DFT results

crystal & symmetry & system & method & remark & IE (semilocal DFT) [eV] & semi-local DFT electron affinity (EA) [eV] \\
\hline
Sr$_2$SiS$_4$ & P2$_1$/m, #11 & (10$\bar{1}$)-oriented surface & DFT (r2SCAN) & about 0.7 eV more on a face of like energy & 4.67 & 1.27 \\
ordered BeSe$_{0.5}$S$_{0.5}$ & P$\bar{4}$m2, #115 & (112)-oriented surface & DFT (r2SCAN) & - & 6.34 & 3.37 \\